Calculated properties

formula & symmetry & case & method & remark & result \\
\hline
adlayer of atomic Al on Al-terminated D023-ZrAl3(110) & - & 1.47 nm² surface supercell & rev-vdW-DF2 & - & electron work function at a surface coverage of 0.7 nm⁻² 4.25 eV; layer-averaged Bader charge of the adsorbates at a surface density of 0.7 nm⁻² 0.02 e; electron work function at a surface coverage of 2.0 nm⁻² 4.32 eV; layer-averaged Bader charge of the adsorbates at a surface density of 2.0 nm⁻² 0.02 e; electron work function at a surface coverage of 16.3 nm⁻² 4.28 eV; layer-averaged Bader charge of the adsorbates at a surface density of 16.3 nm⁻² 0.00 e \\
Br adsorbed on clean Mo(211), coverage 4.1 nm⁻² & - & surface unit cell of 0.97 nm² & RPBE//r2SCAN+rVV10 & r2SCAN+rVV10 missed its lab check on level shifts; r2SCAN+rVV10's magnetism here may be an artefact & work function 4.50 eV; work function change relative to the unmodified surface 0.56 eV \\
S adsorbed on clean Rh(100), coverage 13.9 nm⁻² & - & surface unit cell of 1.15 nm² & r2SCAN+rVV10 & a rebuilt layer, which a real surface needn't reach; its electronic state is in doubt; r2SCAN+rVV10's magnetism here may be an artefact; this method missed its lab check on level shifts & work function 5.18 eV; work function change relative to the unmodified surface -0.02 eV \\
one Hf atom on a free-standing graphene membrane with a F-terminated nanopore made by removing one six-membered ring, with 6 rim atoms bearing one F each & - & as adsorbed, periodic sheet model with 72 atoms & r2SCAN+rVV10 & - & E_vac − EF on the atom's side 3.85 eV \\
TiSi2 & Fddd, No. 70 & isolated [001] wire in vacuum, 0.43 nm in diameter,, bulk lattice parameters ordered a < b < c, periodic unit Ti3Si6 with 9 atoms & RPBE on rescaled r2SCAN geometries & this method missed its lab check on elements' work functions; partly reconstructed from the ideal cut; counted from a Fermi level inside its gap & work function 4.11 eV \\
NiSi & Pnma, No. 62 & unsupported (001) film with a thickness of 1.11 nm, made, 16-atomic-layer slab, Si-terminated on both sides, unrelaxed spacing of 0.59 Å to the subsurface Ni layer, ordered H adlayer of 5.9 atoms/nm² on the top surface & PBEsol on rescaled r2SCAN geometries & this method missed its lab check on elements' work functions & (Φ_top + Φ_bottom)/2 4.64 eV \\
AuAl2 & Fm-3m & free-standing 2.34 nm thick (110) film, 11 atomic layers & RPBE on rescaled r2SCAN geometries & this method missed its lab check on elements' work functions & work function 4.43 eV \\
Cu2Al3 & P-3m1, No. 164 & isolated [10-10] wire in vacuum, 0.48 nm in diameter,, modeled as a periodic Al5Cu4 cell of 9 atoms & PBEsol on rescaled r2SCAN geometries & this method missed its lab check on elements' work functions; partly reconstructed from the ideal cut & work function 4.17 eV \\
Pd2Al3 & P-3m1, No. 164 & isolated [10-10] wire in vacuum, 0.74 nm in diameter,, modeled as a periodic Al12Pd8 cell of 20 atoms & r2SCAN & this method missed its lab check on elements' work functions; partly reconstructed from the ideal cut; a lower structure may have been missed & work function 4.37 eV \\
initially bare TaN(100) in its cubic phase, after O-for-N substitution of 5.2 N per nm² at 2 O per N & - & surface unit cell of 0.77 nm² & r2SCAN+rVV10 & a rebuilt layer, which a real surface needn't reach; the slab may be too thin; the starting surface has a lower form & work function 5.04 eV; work function change relative to the unmodified surface 1.92 eV \\
adlayer of dmbd on Al/Ru-terminated RuAl(110) & - & 1.01 nm² cell, dmbd: 2,3-dimethylbutadiene & rev-vdW-DF2 & a forced packing, past saturation & electron work function at a surface coverage of 3.9 nm⁻² 2.82 eV; layer-averaged Bader charge of the adsorbates at a surface density of 3.9 nm⁻² -0.75 e \\
OsSi & Pm-3m, No. 221 & isolated [100] wire in vacuum, 1.52 nm in diameter,, modeled as a periodic Os21Si21 cell of 42 atoms & r2SCAN & this method missed its lab check on elements' work functions & work function 4.75 eV \\
O adsorbed on clean Ir(100), coverage 27.2 nm⁻² & - & surface unit cell of 1.18 nm² & rev-vdW-DF2//r2SCAN+rVV10 & a rebuilt layer, which a real surface needn't reach; r2SCAN+rVV10 missed its lab check on level shifts & work function 5.80 eV; work function change relative to the unmodified surface 0.00 eV \\
Br adsorbed on clean W(110), coverage 4.7 nm⁻² & - & surface unit cell of 0.85 nm² & rev-vdW-DF2//r2SCAN+rVV10 & r2SCAN+rVV10 missed its lab check on level shifts & work function 4.38 eV; work function change relative to the unmodified surface -0.62 eV \\
Pt & Fm-3m, No. 225 & unsupported (111) film with a thickness of 1.13 nm, made, slab of 5 atomic layers, ordered O adlayer (7.5 atoms/nm²) on the top surface & PBEsol & this method missed its lab check on elements' work functions & (Φ_top + Φ_bottom)/2 5.91 eV \\
atomic O adlayer on Al-terminated NiAl(100) & - & 1.0 nm² surface supercell & rev-vdW-DF2 & the surface itself rearranges; lies above a mixture of thinner and denser layers in rev-vdW-DF2; may be far too high, as forms that rebuild the surface were set aside & electron work function at a surface coverage of 9.0 nm⁻² 4.71 eV; layer-averaged Bader charge of the adsorbates at a surface density of 9.0 nm⁻² -1.71 e; electron work function at a surface coverage of 10.0 nm⁻² 4.95 eV; layer-averaged Bader charge of the adsorbates at a surface density of 10.0 nm⁻² -1.69 e \\
η2-CuAl(001) (Al/Cu-terminated, axes b < c < a) with an OH adlayer & - & 1.23 nm² surface supercell & rev-vdW-DF2 & the surface itself rearranges; at best metastable in rev-vdW-DF2; may be far too high, as forms that rebuild the surface were set aside & electron work function at a surface coverage of 13.0 nm⁻² 4.08 eV; layer-averaged Bader charge of the adsorbates at a surface density of 13.0 nm⁻² -0.83 e \\